Calculated properties

formula, symmetry, system, functional, remark, result
η2-CuAl, C2/m, dilute Pd solute, r²SCAN, it replaces Cu; with a chemical potential of -0.32 eV for the replaced atom, heat of solution from its element -1.58 eV
(11-3) Y2CoCrO6 surface, P2_1/c, terminated by 3 O over O, r2SCAN+U, -, outer atoms move out from slab middle (O) -0.15 Å
SrSi2O5, Cmce, "(001) surface, ending in Sr over 2 O", r²SCAN, -, outer atoms move out from slab middle (Sr) -0.19 Å
(110) Co5Ge3 surface, Cmmm, terminated by half a layer of CoGe over Co, r²SCAN, -, tensile surface stress averaged over directions 2.2 N/m
InGaZnO4, P2/m, "N on O's site next to Sn on In's site, an ordered alloy", HSE06, -, net spin moment (charge +1) 1 μB; net spin moment (charge 0) 0 μB
(132) Ga2AlN3 surface, Imm2, terminated by Ga2AlN3 over Ga2AlN3, r²SCAN, -, mean surface energy 2.19 J/m²; filled surface states above valence top 0.24 eV; empty surface states below conduction bottom 0.24 eV; mean tensile surface stress averaged over directions -0.7 N/m
SrCo(CO3)2, P-1, "(1-11) surface, ending in O over O and SrCoC2O2", r2SCAN+U, -, outer atoms move out from slab middle (O) -0.15 Å
(210) MgB4O7 surface, Cmcm, "terminated by BO (out of B3O6) over BO, B2O5 (out of B3O6) and Mg", r²SCAN, -, filled surface states above valence top 0.30 eV; empty surface states below conduction bottom 1.83 eV; tensile surface stress averaged over directions 0.0 N/m
(100) MgB4 surface, Pnma, "terminated by MgB over 2 B, from the bulk band edges", r²SCAN, -, electron affinity 2.31 eV
MgAl2Se4, R-3m, Se_i, r2SCAN+rVV10 with HSE06 band edges, further charges may be stable, zero phonon line (electron capture at charge -1) 0.54 eV; relaxation energy (electron capture at charge -1) 0.91 eV; mean phonon energy (electron capture at charge -1) 26 meV; classical barrier to nonradiative capture (electron capture at charge -1) 0.04 eV
V2S3, P-1, "(010) surface, ending in VS2 over V2S2", r²SCAN, -, tensile surface stress averaged over directions 0.6 N/m
(010) BaCaGeS4 surface, P2_1/m, terminated by half a layer of S over BaCaGeS2 and 2 S, r2SCAN+rVV10, -, computed gap at face 2.81 eV